Computed values

DFT (LDA) gives a neutral Ta vacancy in TaNb3C2N2 in P-6m2 (32-atom cell, from the pure elements) (remark: doubtful: it includes the strain energy of another functional's geometry) a formation energy E_f of 5.10 eV.
OFR2 gives a neutral In antisite on the Fe site in Nb-Fe-In compound NbFe2In in Fm-3m, #225 (32-atom supercell, referenced to the pure elements) (remark: doubtful: it includes the strain energy of another functional's geometry) a formation energy E_f of 1.89 eV.
OFR2 gives a neutral La interstitial in MgLaSb2 in P4/nmm (64-atom cell, from the pure elements) (remark: doubtful: it includes the strain energy of another functional's geometry) a formation energy E_f of 1.44 eV.
DFT (LDA) gives neutral interstitial Zn in La-Co-Zn compound LaCo2Zn5 in Immm, #71 (32-atom supercell, referenced to the pure elements) (remark: doubtful: it includes the strain energy of another functional's geometry) a formation energy E_f of 0.74 eV.
DFT-PBEsol gives neutral interstitial Cs in cesium potassium molybdenum fluoride Cs2KMoF6 in Fm-3m, #225 (30-atom supercell, referenced to the pure elements) a formation energy E_f of 4.14 eV.
DFT-PBEsol gives a neutral Al antisite on the Hf site in Hf-Ni-Al compound HfNi4Al3 in P4/mmm, #123 (32-atom supercell, referenced to the pure elements) a formation energy E_f of -0.11 eV.
DFT-PBEsol gives a neutral vacancy on the Zr sublattice (site 4 of 4) in ordered Zr0.625Ti0.375N in Cmm2, #35 (32-atom supercell, referenced to the pure elements) a formation energy E_f of 3.36 eV.
DFT-r2SCAN gives a neutral Si vacancy (9-fold site) in LaNi6Si4 in P-6m2 (33-atom cell, from the pure elements) a formation energy E_f of 3.37 eV.
DFT-r2SCAN predicts that a neutral Nb antisite on the Ta site (next to 8 Nb) in ordered Ta0.6Nb0.4 in I4/mmm, #139 (25-atom supercell, Nb-rich conditions) has a formation energy E_f of -0.04 eV.
DFT-HSE06 predicts that a neutral vacancy on the Hf sublattice in La-Hf-Rh compound LaHfRh2 in P4/mmm, #123 (32-atom supercell, referenced to the pure elements) (remark: doubtful: it includes the strain energy of another functional's geometry) has a formation energy E_f of 3.64 eV.
MS-PBEl gives a neutral O vacancy (next to 1 Ta) in FeTa2O6 in C2/m (36-atom cell, from the pure elements) (remark: doubtful: it includes the strain energy of another functional's geometry) a formation energy E_f of 6.07 eV.
DFT (LDA) gives a neutral Se vacancy (next to 4 Cu) in Cu4TeSe5 in Pmmn (40-atom cell, from the pure elements) (remark: doubtful: it includes the strain energy of another functional's geometry) a formation energy E_f of 1.13 eV.
AM05 predicts that a neutral Zn antisite on the Sn site in beryllium zinc tin arsenide BeZnSn2As4 in I-42m, #121 (32-atom supercell, referenced to the pure elements) (remark: doubtful: it includes the strain energy of another functional's geometry) has a formation energy E_f of 1.09 eV.
DFT-HSE06 predicts that a neutral Bi vacancy (site 3 of 3) in Sc3Bi2Se in C2/m (36-atom cell, from the pure elements) (remark: doubtful: it includes the strain energy of another functional's geometry) has a formation energy E_f of 2.94 eV.
SOGGA gives a neutral vacancy on the C sublattice (site 2 of 3) in Zr7C3N4 in Cm, #8 (42-atom supercell, referenced to the pure elements) (remark: doubtful: it includes the strain energy of another functional's geometry) a formation energy E_f of 1.52 eV.
MS-B86bl predicts that a neutral vacancy on the Ti sublattice in Sc-Ti-Al compound Sc4TiAl3 in P4/mmm, #123 (32-atom supercell, referenced to the pure elements) (remark: doubtful: it includes the strain energy of another functional's geometry) has a formation energy E_f of 0.29 eV.